DFT results

Compound & Symmetry & experimental value & Functional & Result \\
\hline
CoAu3Al6 & P3m1 & - & MACE-MPA-0 (machine-learned potential) & G$_{Hill}$ 43.13 GPa; VRH Young's modulus 115.7 GPa; second-order elastic constant C$_{11}$ 185.7 GPa; second-order elastic constant C$_{12}$ 102.5 GPa; second-order elastic constant C$_{13}$ 85.04 GPa; second-order elastic constant C$_{33}$ 176.1 GPa \\
H6 Mn1 Na2 & Fm$\bar{3}$m, No. 225 & - & DFT-LDA & G$_{Hill}$ 15.56 GPa; VRH Young's modulus 39.07 GPa; second-order elastic constant C$_{11}$ 45.82 GPa; second-order elastic constant C$_{12}$ 16.96 GPa; second-order elastic constant C$_{44}$ 16.37 GPa; maximum phonon frequency at Γ (simulation cell) 1760 cm⁻¹ \\
Cr5Al & P4/mmm & - & MACE-MPA-0 (machine-learned potential) & G$_{Hill}$ 103.7 GPa; VRH Young's modulus 259.0 GPa; second-order elastic constant C$_{11}$ 370.7 GPa; second-order elastic constant C$_{12}$ 80.04 GPa; second-order elastic constant C$_{13}$ 92.32 GPa; second-order elastic constant C$_{33}$ 286.3 GPa \\
CuAl2-type Ta$_{2}$Ni & - & - & EAM (force field) & G$_{Hill}$ 50.54 GPa; VRH Young's modulus 137.5 GPa; second-order elastic constant C$_{11}$ 231.3 GPa; second-order elastic constant C$_{12}$ 181.9 GPa; second-order elastic constant C$_{13}$ 122.3 GPa; second-order elastic constant C$_{33}$ 194.5 GPa \\
magnesium orthogermanate (Mg$_{2}$GeO$_{4}$) & R$\bar{3}$, No. 148 & Mg2GeO4 (spinel, Fd-3m): shear modulus = 110 GPa (single crystal, 298 K) & rigid-ion Morse (force field) & G$_{Hill}$ 27.31 GPa; VRH Young's modulus 75.38 GPa; second-order elastic constant C$_{11}$ 137.8 GPa; second-order elastic constant C$_{12}$ 92.06 GPa; second-order elastic constant C$_{13}$ 76.49 GPa; second-order elastic constant C$_{33}$ 181.7 GPa \\
Mn1 Nb1 O6 Zn2 & P1, No. 1 & - & HSE06 hybrid DFT & G$_{Hill}$ 77.10 GPa; VRH Young's modulus 200.2 GPa; maximum spin magnetic moment on a single atom 3.470 μB; Voigt-Reuss-Hill Poisson ratio ν$_{VRH}$ 0.298; longitudinal acoustic velocity (polycrystalline average) 6.798 km/s; speed of sound (shear waves, polycrystal) 3.645 km/s \\
Co3Cu3Ni2 & P2/m & - & EAM (force field) & G$_{Hill}$ 68.95 GPa; VRH Young's modulus 180.8 GPa; maximum phonon frequency at Γ (simulation cell) 306.2 cm⁻¹; energy of mixing ΔE$_{mix}$ (reference states: Co$_{3}$Ni$_{5}$ and Co$_{3}$Cu$_{5}$, both in space group P2/m) 9.079 meV atom⁻¹; Voigt-Reuss-Hill Poisson ratio ν$_{VRH}$ 0.311; longitudinal acoustic velocity (polycrystalline average) 5.313 km/s \\
Ca4H2F2BrCl3 & Fmm2 & - & HSE06+D3(BJ) & G$_{Hill}$ 28.74 GPa; VRH Young's modulus 72.42 GPa; maximum phonon frequency at Γ (simulation cell) 1046 cm⁻¹; energy of mixing ΔE$_{mix}$ (reference states: Ca$_{2}$HFBr$_{2}$ and Ca$_{2}$HFCl$_{2}$, both in space group P$\bar{4}$m2) 6.791 meV atom⁻¹; Voigt-Reuss-Hill Poisson ratio ν$_{VRH}$ 0.260 \\
Al1 Ga2 N1 P2 & I$\bar{4}$m2, No. 119 & - & PET-OMat-S (machine-learned potential) & G$_{Hill}$ 57.36 GPa; VRH Young's modulus 143.3 GPa; second-order elastic constant C$_{11}$ 186.1 GPa; second-order elastic constant C$_{12}$ 35.30 GPa; second-order elastic constant C$_{13}$ 67.61 GPa; second-order elastic constant C$_{33}$ 144.3 GPa \\
Ba2Ta15O32 & R-3 & - & MACE-MPA-0 (machine-learned potential) & G$_{Hill}$ 65.91 GPa; VRH Young's modulus 169.9 GPa; second-order elastic constant C$_{11}$ 228.6 GPa; second-order elastic constant C$_{12}$ 82.30 GPa; second-order elastic constant C$_{13}$ 98.26 GPa; second-order elastic constant C$_{33}$ 195.3 GPa \\
As8 In1 Pb1 Si2 Zn4 & Amm2, No. 38 & - & PET-OMat-S (machine-learned potential) & G$_{Hill}$ 27.55 GPa; VRH Young's modulus 71.27 GPa; maximum phonon frequency at Γ (simulation cell) 382.2 cm⁻¹; energy of mixing ΔE$_{mix}$ (reference states: Zn$_{2}$InSiAs$_{4}$ and Zn$_{2}$PbSiAs$_{4}$, both in space group I$\bar{4}$2m) -4.579 meV atom⁻¹; Voigt-Reuss-Hill Poisson ratio ν$_{VRH}$ 0.293; longitudinal acoustic velocity (polycrystalline average) 4.228 km/s \\
B6 Hf2 Nb1 & P6/mmm, No. 191 & - & PET-MAD-S 1.6 (machine-learned potential) & G$_{Hill}$ 196.2 GPa; VRH Young's modulus 449.6 GPa; second-order elastic constant C$_{11}$ 478.0 GPa; second-order elastic constant C$_{12}$ 49.68 GPa; second-order elastic constant C$_{13}$ 121.3 GPa; second-order elastic constant C$_{33}$ 365.8 GPa \\